{"formula": "lanthanum tin germanide La4SnGe3", "sg": "Cm, #8", "case": "-2% biaxial strain in the (010) plane", "xc": "DFT (r2SCAN)", "N(E) within ~0.2 eV of EF [states/eV per atom]": 0.841, "strain-induced change in total energy [meV/atom]": 10.59, "direction-averaged in-plane stress σip (positive for tension) [GPa]": -2.882}
{"formula": "indium aluminum antimonide In4AlSb5", "sg": "I-4, #82", "xc": "SCAN+rVV10", "remark": "doubtful: the gap is so narrow that the bands may be crossed or inverted", "calculated band gap [eV]": 0.03}
{"formula": "Bi2OS2", "sg": "Ibam", "xc": "r²SCAN+D3(BJ)", "remark": "without LO-TO splitting", "top zone-centre optical mode [cm^-1]": 452}
{"formula": "intermetallic WCo3Al2", "sg": "P4/mmm, #123", "xc": "PET-OMat-S (machine-learned potential)", "minimum optical phonon frequency ω_min at the Γ point (imaginary modes negative) [cm^-1]": 122.5}